Computed values

crystal; symmetry; functional; bulk modulus [GPa]
LaInN2; Pnma; r2SCAN meta-GGA; 138
Sc2P3N7; P-421m; r2SCAN meta-GGA; 196
Ba2AlNbO6; P63mc; r2SCAN meta-GGA; 131
LaPd2; Pnma; r2SCAN meta-GGA; 93
Hf2W3Re; R-3m; r2SCAN meta-GGA; 245
RbKNaBiTe3; P213; r2SCAN+rVV10; 15
MgZn3TeS3; P3m1; r2SCAN+rVV10; 66
Ta2ReFeAl2; Cmcm; r2SCAN meta-GGA; 205
La3AgSiSe7; P63; r2SCAN+rVV10; 59
Co2ScAl3O8; R-3m; r2SCAN+U; 192
Au2Ti6N5; R-3m; r2SCAN meta-GGA; 225
BaHgZn3Te5; P213; r2SCAN+rVV10; 35